DFT results

Crystal & Case & Functional & Remark & Result \\
\hline
an isolated pair of neutral Na and Sn atoms & lowest electronic state found, relative to the separate atoms & scalar-relativistic LDA & not checked against measurements & interaction energy (2 Å apart) 1.054 eV; interaction energy (2.2 Å apart) -0.279 eV; interaction energy (2.4 Å apart) -0.977 eV \\
isolated neutral Ar–Sb atom pair & lowest potential curve found, separated-atom asymptote set to zero & scalar-relativistic PBE0 & not checked against measurements & interaction energy (3.25 Å apart) 0.158 eV; interaction energy (3.5 Å apart) 0.068 eV; interaction energy (3.75 Å apart) 0.026 eV \\
isolated neutral Mg–Mn atom pair & lowest potential curve found, separated-atom asymptote set to zero & scalar-relativistic Hartree-Fock & not checked against measurements & interaction energy (2.8 Å apart) 0.496 eV; interaction energy (3 Å apart) 0.303 eV \\
an isolated pair of neutral Kr and I atoms & lowest electronic state found, relative to the separate atoms & scalar-relativistic LDA & not checked against measurements & interaction energy (2.2 Å apart) 3.148 eV; interaction energy (2.4 Å apart) 1.298 eV; interaction energy (2.6 Å apart) 0.401 eV; interaction energy (2.8 Å apart) 0.003 eV; interaction energy (3 Å apart) -0.144 eV; interaction energy (3.25 Å apart) -0.174 eV \\
an isolated pair of neutral O and Pb atoms & lowest electronic state found, relative to the separate atoms & scalar-relativistic Hartree-Fock & not checked against measurements; lacks spin-orbit coupling, which matters here & interaction energy (0.9 Å apart) 130.1 eV; interaction energy (1 Å apart) 82.73 eV; interaction energy (1.1 Å apart) 52.25 eV; interaction energy (1.2 Å apart) 31.66 eV; interaction energy (1.3 Å apart) 18.11 eV; interaction energy (1.4 Å apart) 9.569 eV \\
isolated neutral H–Rb atom pair & lowest potential curve found, separated-atom asymptote set to zero & scalar-relativistic Hartree-Fock & not checked against measurements & interaction energy (1.2 Å apart) 7.212 eV; interaction energy (1.3 Å apart) 5.341 eV; interaction energy (1.4 Å apart) 3.815 eV; interaction energy (1.5 Å apart) 2.582 eV; interaction energy (1.6 Å apart) 1.624 eV; interaction energy (1.8 Å apart) 0.327 eV \\
an isolated pair of neutral Si and Xe atoms & lowest electronic state found, relative to the separate atoms & scalar-relativistic ωB97M-V & not checked against measurements & interaction energy (0.25 Å apart) 7986.8 eV; interaction energy (0.3 Å apart) 5332.1 eV; interaction energy (0.35 Å apart) 3669.8 eV; interaction energy (0.4 Å apart) 2582.9 eV; interaction energy (0.45 Å apart) 1874.7 eV; interaction energy (0.5 Å apart) 1402.2 eV \\
isolated neutral S–Zn atom pair & lowest potential curve found, separated-atom asymptote set to zero & scalar-relativistic CCSD(T) & not checked against measurements & interaction energy (1.1 Å apart) 40.78 eV; interaction energy (1.2 Å apart) 25.97 eV; interaction energy (1.3 Å apart) 16.07 eV; interaction energy (1.4 Å apart) 9.446 eV; interaction energy (1.5 Å apart) 5.062 eV; interaction energy (1.6 Å apart) 2.237 eV \\
an isolated pair of neutral V and Bi atoms & lowest electronic state found, relative to the separate atoms & scalar-relativistic PBE0 & not checked against measurements & interaction energy (0.3 Å apart) 10603.5 eV; interaction energy (0.35 Å apart) 7063.7 eV; interaction energy (0.4 Å apart) 4831.7 eV; interaction energy (0.45 Å apart) 3424.2 eV; interaction energy (0.5 Å apart) 2497.3 eV; interaction energy (0.6 Å apart) 1380.8 eV \\
isolated neutral Ne–Rh atom pair & lowest potential curve found, separated-atom asymptote set to zero & scalar-relativistic ωB97M-V & not checked against measurements & interaction energy (0.2 Å apart) 8433.6 eV; interaction energy (0.25 Å apart) 5201.0 eV; interaction energy (0.3 Å apart) 3386.4 eV; interaction energy (0.35 Å apart) 2322.8 eV; interaction energy (0.4 Å apart) 1663.2 eV; interaction energy (0.45 Å apart) 1218.6 eV \\
isolated neutral Ni–Sb atom pair & lowest potential curve found, separated-atom asymptote set to zero & scalar-relativistic ωB97M-V & not checked against measurements & interaction energy (1.3 Å apart) 38.73 eV; interaction energy (1.4 Å apart) 24.21 eV; interaction energy (1.5 Å apart) 14.93 eV; interaction energy (1.6 Å apart) 8.730 eV; interaction energy (1.8 Å apart) 2.219 eV; interaction energy (2 Å apart) -0.645 eV \\
isolated neutral Se–Kr atom pair & lowest potential curve found, separated-atom asymptote set to zero & scalar-relativistic Hartree-Fock & not checked against measurements & interaction energy (2.2 Å apart) 2.870 eV; interaction energy (2.4 Å apart) 2.171 eV; interaction energy (2.6 Å apart) 1.237 eV; interaction energy (2.8 Å apart) 0.701 eV; interaction energy (3 Å apart) 0.394 eV; interaction energy (3.25 Å apart) 0.189 eV \\